DFT results

[DFT (r2SCAN)] Si-site Cl at the (011) twin boundary in the C54 phase of TiSi2, most stable site, one solute atom per 1.13 nm², with a the shortest axis and c the longest: solute-to-nearest-Ti distance for the Cl solute = 2.49 Å, solute-to-nearest-Si distance for the Cl solute = 2.84 Å, Bader charge of solute Cl = -0.81 e, chlorine solute atomic volume from Voronoi analysis = 16.1 Å³